Calculated properties

| Formula | Symmetry | Theory | Remark | Result |
|---|---|---|---|---|
| orthorhombic Cd2Hg2SeSTe2 | Pmm2, No. 25 | PET-OMAD-S (machine-learned potential) | without LO-TO splitting | top zone-centre optical mode 266 cm⁻¹ |
| 4H-silicon | - | GFN1-xTB (tight binding) | - | lowest zone-center optical phonon frequency (negative if imaginary) 76.18 cm⁻¹ |